Calculated properties

## tolbachite (CuCl2) (C2/m)
DFT-HSE06 results
calculated bandgap: 2.87 eV

## FeLiCs2O4 (I-4)
r2SCAN+U results
E_f: -1.54 eV atom⁻¹